Calculated properties

Crystal & Space group & System & Method & Mean atomic volume [Å3/atom] \\
\hline
Hf3ZrC4 & Pm-3m & - & HSE03 & 12.6 \\
rhombohedral KAlSbH & R3m & (0001)-plane biaxial strain: +1% & GGA-PBEsol & 26.0 \\
orthorhombic BaSrCo₂Ga₂Sn₄ & Amm2 & - & r2SCAN+rVV10 & 22.9 \\
La2InGa3Al4 & Amm2 & - & HSE12s & 21.4 \\
tetragonal Pt₂Cu₅Ni & I4/mmm & (100)-plane biaxial strain: -2% & GGA-PBEsol & 12.0 \\
MoCo & Pmma & - & HSE & 12.4 \\
tetragonal W₂P & I4/mcm & - & r²SCAN & 14.1 \\
orthorhombic IrCu₂ & Immm & - & r2SCAN+SOC & 12.6 \\
tetragonal In₄LaCd & P4/mmm & - & PET-OMAD-S (machine-learned potential) & 25.7 \\
tetragonal TaNbWMo & I4/mmm & (001)-plane biaxial strain: -1% & GGA-PBEsol & 16.2 \\
CaMgPd2Al2 & P-3m1 & - & MS2 & 19.3 \\
tetragonal TaRu₅Si₄ & P4/mmm & - & SevenNet-0 (machine-learned potential) & 13.4 \\